At the SevenNet-l3i5 (machine-learned potential) level, orthorhombic TaNb$_3$As$_2$N$_2$ in Pmm2 (remark: doubtful: it relaxed to a cell whose proportions differ from the given one's by over 8%) shows a formation energy per atom of -0.58 eV atom⁻¹.